Calculated properties

diamond cubic silicon in #227, Si_{i}–Ge_{Si} pair, charge +1, spin 1/2, about Cs symmetry, nucleus: Si with 4 Si at 2.35 to 2.38 Å, 3.06 Å from the atom with the most spin, mean of 2 alike by PBEsol on HSE06 geometries (remark: this charge is never the stable one; the isotropic part lacks core polarization) → isotropic ²⁹Si hyperfine coupling a -13.4 MHz, axial ²⁹Si hyperfine coupling b (A∥ = a + 2b) -1.53 MHz